Calculated properties

With ωB97M-V//ωB97X-D3(BJ), we obtain for the gas-phase dissociative ionization e⁻ + 1,3-C4H6 → CH2CHCHCH⁺ (rearranged) + H + 2 e⁻ (parent molecule: 1,3-butadiene) a thermochemical threshold energy at 0 K of 11.61 eV.
Calculations on the Se⁻ + O channel of DEA to gaseous SeO with r2SCAN-D4//ωB97X-D3(BJ) (remark: not checked against measurements) yield a thermochemical threshold energy at 0 K of 2.60 eV.
With ωB97M-V//ωB97X-D3(BJ), we obtain for the gas-phase dissociative electron attachment e⁻ + Mg(NHMe)2 → Mg(NHMe) + NHMe⁻ (remark: not checked against measurements) a thermochemical threshold energy at 0 K of 2.84 eV.
Calculations on the gas-phase dissociative electron attachment e⁻ + Me2C=CH2 → CH3CCH2 + CH3⁻ (parent molecule: isobutene) with B2GP-PLYP-D3(BJ)//ωB97X-D3(BJ) (remark: not checked against measurements) yield a thermochemical threshold energy at 0 K of 4.19 eV.
Calculations on the gas-phase dissociative ionization e⁻ + SiCl2I → SiCl2 + I⁺ + 2 e⁻ with PBE0-D3(BJ)//ωB97X-D3(BJ) (remark: not checked against measurements) yield a thermochemical threshold energy at 0 K of 11.98 eV.
Calculations on the gas-phase dissociative ionization e⁻ + SiMe3Br → SiMe3 + Br⁺ + 2 e⁻ with B2GP-PLYP-D3(BJ)//ωB97X-D3(BJ) (remark: not checked against measurements) yield a thermochemical threshold energy at 0 K of 15.96 eV.
With B2GP-PLYP-D3(BJ)//ωB97X-D3(BJ), we obtain for the gas-phase dissociative ionization e⁻ + CrO2Me2 → Cr(O)Me2⁺ + O + 2 e⁻ (remark: not checked against measurements; the double hybrid and the other functionals disagree; spin-contaminated) a thermochemical threshold energy at 0 K of 14.92 eV.
With PBE0-D3(BJ)//ωB97X-D3(BJ), we obtain for the reaction Pb(OH)4(g) + e⁻ → Pb(OH)3⁻(g) + OH(g) (remark: not checked against measurements) a thermochemical threshold energy at 0 K of -1.18 eV.
With PBE0-D3(BJ)//ωB97X-D3(BJ), we obtain for the gas-phase dissociative electron attachment e⁻ + Ph → C6H4 (SMILES c1ccccc#1) + H⁻ (parent molecule: phenyl radical) (remark: not checked against measurements) a thermochemical threshold energy at 0 K of 3.19 eV.
Calculations on the gas-phase negative-ion formation process GeO + e⁻ → O⁻ + Ge with B2GP-PLYP-D3(BJ)//ωB97X-D3(BJ) (remark: not checked against measurements; an atom's spin-orbit lowering may be too small) yield a thermochemical threshold energy at 0 K of 5.42 eV.
With ωB97M-V//ωB97X-D3(BJ), we obtain for the gas-phase ion-pair formation e⁻ + BCl2I → BClI⁺ + Cl⁻ + e⁻ (remark: not checked against measurements) a thermochemical threshold energy at 0 K of 8.45 eV.
With B2GP-PLYP-D3(BJ)//ωB97X-D3(BJ), we obtain for the gas-phase dissociative electron attachment e⁻ + nPrOH → CH2CH2OH⁻ + CH3 (parent molecule: 1-propanol) (remark: not checked against measurements) a thermochemical threshold energy at 0 K of 3.13 eV.